Calculated properties

MgNb2RuSe6 [P-1, triclinic] / r²SCAN+rVV10 / net magnetization: 0.00 μB/atom
BaMg3O4 [Aem2] / DFT-r2SCAN / net magnetization: 0.00 μB/atom
MnFeCo2Al3 [I4mm] / DFT-r2SCAN / net magnetization: 0.00 μB/atom
CoScSe [Pnma] / r²SCAN+rVV10 / net magnetization: 0.00 μB/atom
Co12Pd4N3 [P4/mmm, tetragonal] / DFT-r2SCAN / net magnetization: 1.21 μB/atom
CrFeAl10 [P312, trigonal] / DFT-r2SCAN / net magnetization: 0.00 μB/atom
Zn4BeO5 [R-3m, rhombohedral] / DFT-r2SCAN / net magnetization: 0.00 μB/atom
Li4O [R-3m, rhombohedral] / DFT-r2SCAN / net magnetization: 0.00 μB/atom
Mg3Fe2H14 [P-4, tetragonal] / DFT-r2SCAN / net magnetization: 0.00 μB/atom
Rb7K2Pt2C4I5 [P2_1/m, monoclinic] / r²SCAN+rVV10 / net magnetization: 0.00 μB/atom
o-LiBH4 / DFT-r2SCAN / net magnetization: 0.00 μB/atom
Cu2Hf2O5 [P21/c] / DFT-r2SCAN / net magnetization: 0.00 μB/atom